Computed values

r²SCAN+rVV10 run on bare (0001) face of alpha-phase Al2O3, reaction Al(acac)2* + Hacac(g) → Al(acac)3* + H* (on O) at a top Al atom (originally bonded to 3 O), 1.37 nm² surface cell (remark: not checked against measurements; a state may be metastable; crowded by its periodic images) finished: reaction energy of the ligand's uptake = -2.12 eV
ωB97M-V//r²SCAN+rVV10 run on SrF2(111) surface, reaction Sr(acac)* + F* + Hacac(g) → Sr(acac)2* + HF(g) at a top Sr atom (originally bonded to 7 F), 1.29 nm² surface cell (remark: not checked against measurements; crowded by its periodic images) finished: reaction energy of the ligand's uptake = 0.13 eV
r²SCAN+rVV10 run on amorphous SiO2 surface with an F coverage of 4.1 nm⁻², reaction Si* + F* + SiCl4(g) → SiCl* + SiFCl3(g) at a top Si atom (originally bonded to 3 O and 1 F), 1.45 nm² surface cell (remark: not checked against measurements; one patch of a glass that a learned potential made) finished: reaction energy of the ligand's uptake = 0.03 eV
RPBE//r²SCAN+rVV10 run on 5-fold site on the ScF3(100) surface, reaction Sc(CO)* + CO(g) → Sc(CO)2* at a top Sc atom (originally bonded to 5 F), 1.62 nm² surface cell (remark: not checked against measurements; a state may be metastable) finished: reaction energy of the ligand's uptake = 1.45 eV
rev-vdW-DF2//r²SCAN+rVV10 run on clean monoclinic HfO2(-111) surface, reaction Hf(SCH3)* + CH3SH(g) → Hf(SCH3)2* + H* (on O) at a top Hf atom (originally bonded to 6 O), 1.31 nm² surface cell (remark: not checked against measurements) finished: reaction energy of the ligand's uptake = -1.18 eV
rev-vdW-DF2//r²SCAN+rVV10 run on LaCl3(10-10) surface, reaction La(NH3)* + NH3(g) → La(NH3)2* at a top La atom (originally bonded to 8 Cl), 1.96 nm² surface cell (remark: not checked against measurements; a state may be metastable) finished: reaction energy of the ligand's uptake = -0.53 eV
ωB97M-V//r²SCAN+rVV10 run on HfF4(100) surface, reaction Hf(acac)* + F* + Hacac(g) → Hf(acac)2* + HF(g) at a top Hf atom (originally bonded to 6 F), 1.52 nm² surface cell (remark: not checked against measurements; a state may be metastable) finished: reaction energy of the ligand's uptake = -0.30 eV
ωB97M-V//r²SCAN+rVV10 run on bare bixbyite Y2O3(111), reaction Y(HCOO)* + HCOOH(g) → Y(HCOO)2* + H* (on O) at a top Y atom (originally bonded to 5 O), 1.94 nm² cell (remark: not checked against measurements; a state may be metastable) finished: reaction energy of the ligand's uptake = -2.34 eV
rev-vdW-DF2//r²SCAN+rVV10 run on clean MgO(100) surface, reaction Mg* + iPrOH(g) → Mg(OiPr)* + H* (on O) at a top Mg atom (originally bonded to 5 O), 1.41 nm² surface cell (remark: not checked against measurements; a state may be metastable) finished: reaction energy of the ligand's uptake = 0.40 eV
HSE06-D3(BJ)//r²SCAN+rVV10 run on F-covered monoclinic ZrO2(-111), 18.0 F atoms/nm², reaction ZrH* + F* + H2(g) → ZrH2* + HF(g) at a top Zr atom (originally bonded to already come out onto the surface, 6.4 Å from its site, and has 6 F), rebuilt surface structure, A_cell = 1.33 nm² (remark: not checked against measurements; includes a rearrangement of the surface; the surface has many rebuilt forms, and lower ones may exist; the surface is metastable, as it has a lower form) finished: reaction energy of the ligand's uptake = 1.60 eV
RPBE//r²SCAN+rVV10 run on fluorinated wurtzite ZnO(10-10), with 11.9 F per nm², reaction ZnBr* + F* + HBr(g) → ZnBr2* + HF(g) at a top Zn atom (originally bonded to 4 F and 1 O), 1.34 nm² cell (remark: not checked against measurements; a state may be metastable; the surface is metastable, as it has a lower form) finished: reaction energy of the ligand's uptake = -0.36 eV
r²SCAN+rVV10 run on InF3(01-12) surface, reaction In(Me2amd)* + F* + H(Me2amd)(g) → In(Me2amd)2* + HF(g) (Me2amd = N,N'-dimethylacetamidinate) at a top In atom (originally bonded to 6 F), 1.17 nm² surface cell (remark: not checked against measurements; a state may be metastable) finished: reaction energy of the ligand's uptake = 0.93 eV